Calculated properties

bare CoSi2(111), ending in a Si-Co-Si trilayer, surface Co atom (bonded to 7 Si, and to B of the adsorbate; 0.6 Å below the adsorbate-free surface's top heavy atom) beside intact adsorbed BCl3, coverage 0.91 per nm² by PBEsol ΔSCF on r2SCAN+rVV10 geometries (remark: its lab check passed, but had no case like this; at best metastable, as a reacted form is lower) → cobalt 2p3/2 core-electron binding energy shift (ΔCEBE) from the same level in the substrate 0.34 eV
bare Co(0001), surface Co atom (bonded to 9 Co, and to 2 C of the adsorbate; 0.1 Å above the adsorbate-free surface's top heavy atom; one of 2 alike) beside intact adsorbed pyrrole, coverage 1.19 per nm² by PBEsol ΔSCF on r2SCAN+rVV10 geometries (remark: its lab check passed, but had no case like this; about the mean of a spin-split line) → cobalt 2p3/2 core-electron binding energy shift (ΔCEBE) from the same level in the substrate -0.06 eV